Calculated properties

Q: What does r2SCAN+rVV10 give for a rearranged form of amorphous Al2O3 with OH, after replacing 3.6 OH per nm² by Cl (1.11 nm² cell) (remark: a rebuilt layer, which a real surface needn't reach; one patch of a glass that a learned potential made)?
A: The ⟨d(Cl–Al)⟩ for added Cl bonded to 1 Al is 2.137 Å.